{"formula": "Ge4Se3S", "sg": "P-1", "case": "As on S's site, an ordered alloy", "xc": "HSE06 hybrid DFT", "remark": "may be too deep; not checked against measurements", "acceptor ionization energy (0/1−) [eV]": 0.15}
{"formula": "amorphous In-Ga-Zn oxide (In:Ga:Zn = 1:3:6)", "case": "Ga atom (bonded to 4 O; 3.00 Å from the defect) at interstitial H (charge -1; as a hydroxyl; nearest metals Zn at 2.6 Å, Zn at 2.7 Å, Zn at 2.9 Å, Ga at 3.0 Å and In at 3.2 Å)", "xc": "r2SCAN meta-GGA", "remark": "not checked against measurements; a learned potential made the glass; it may ionize in a larger cell; metals trap two of the electrons, and in HSE06 such forms are almost never as stable as charge +1; without the cell's charged background, about 0.2 eV higher per unit of positive charge; with the core hole its sign may differ", "initial-state Ga 1s core-level shift (CLS) from the mean Ga binding energy in the defect-free film [eV]": -0.10, "defect-induced initial-state shift in the Ga 1s binding energy of the same atom [eV]": 0.08}
{"formula": "the gas-phase insertion GeCl4 + GeH2 → GeH2ClGeCl3", "xc": "ωB97X-D3(BJ)", "entropy of activation at 298 K with respect to the free reactants (singlet channel, 1 bar standard state) [J/(mol K)]": -147.1, "change in zero-point energy on going from the free reactants to the singlet transition state [kJ/mol]": 8.2}
{"formula": "intermediate in the aqueous oxidation of the Ge-Si bond of Ge(SiH3)3-SiH3 (a cluster model of SiGe) by H2O2 with F⁻", "case": "3 further explicit waters, etchant at 1 mol/L, its parts already together, multistep oxidation; at this point: with the bond whole", "xc": "B3LYP-D4/C-PCM", "r(Ge–Si_leaving) [Å]": 2.606}